compound & space group & theory & shear modulus [GPa] & Young's modulus [GPa] \\
\hline
Ba3Si2As4 & C2/c & r²SCAN+rVV10 & 26 & 64 \\